First-principles data

Formula & Symmetry & Method & Remark & Mixing enthalpy with respect to Fm$\bar{3}$m VCo$_{2}$Sn and Fm$\bar{3}$m VNi$_{2}$Sn [meV atom⁻¹] \\
\hline
V4Co3Ni5Sn4 & P-43m & MACE-MPA-0 (machine-learned potential) & doubtful: the cell and its end members may not have kept one structure & 12.63 \\